First-principles data

We ran r2SCAN+rVV10 on an inhibitor layer of pivalic acid (bound by tBuCOOH → C5H9O2* + ½ H2) on Cu(111) (clean surface) (1.48 nm² slab cell, inhibitor loading 0.7 molecules/nm²) and found that its mean interatomic distance of the O-Cu bonds to the surface is 1.96 Å, its mean Bader charge of the largest adsorbed fragment of a molecule is -0.64 e and its difference in cell dipole moment, inhibited minus uninhibited surface (positive if its positive end points outward) is 0.26 e Å.